DFT results

formula; system; functional; remark; result
α-cristobalite SiO2(101) slab bearing 4.9 single silanols (≡Si-OH) per square nanometer of surface; "band of the rock of CH3 bonded to N (mixed with the antisymmetric deformation of CH3 bonded to N; the highest in wavenumber of 3 such; 3 modes per cell) at the reacting site after the step Ge-O-H* + Hf(NMe2)4 → Ge-O-Hf(NMe2)3* + HNMe2 (earlier: GeCl4 binds at O-H and loses Cl as HCl, then H2O replaces the grafted group's Cl with OH, releasing HCl (three times)), 1.6 nm² cell"; DFT-PBEsol; "such values missed their lab check in r2SCAN+rVV10; the product may have lower forms"; intensity-weighted average harmonic wavenumber 1229 cm-1
freestanding (100)-oriented ZrO2 thin film 6 cation layers thick, cut from the ferroelectric orthorhombic Pca2_1 phase; polar axis c, 1×2 cell, bare, doped with 1 Sn for Zr per 51 Å² cell, dopants in the outermost cation layer; LDA on r2SCAN+rVV10 geometries; "not checked against measurements; the doped film is only metastable"; "solution energy (taking up rutile SnO2 and giving off monoclinic ZrO2) -0.074 eV per Sn; Δ(E_vac,near − E_vac,far) on doping (faces near to and far from the dopants) -0.10 eV"
non-crystalline In-Zn oxide of metal composition In:Zn = 2:1; Zn atom (bonded to 4 O at 1.95 to 2.05 Å), defect-free, quenched sample 5; HSE06 on r2SCAN geometries; "such values missed their lab check; a learned potential made the glass"; C_Q (e²qQ/h) of ⁶⁷Zn 13.0 MHz
amorphous SiOₓ with x = 1.75 (modelled as Si40O70); reaction Si-O + H2 → Si-H + H-O of one molecule with one Si-O bond, at one 1.63 Å bond picked as typical, with the attacked Si bonded to 3 O and 1 Si, and the leaving O to 2 Si at an angle of 144° to the bond; r2SCAN+rVV10; "barely checked against measurements; the glass is a bond-switching model; probably about 0.2 eV too low, to judge by coupled cluster on molecules"; "transition state energy ETS (referenced to the free gas and pristine glass) 2.89 eV; activation energy relative to the molecule's lowest-energy state next to the bond 3.03 eV"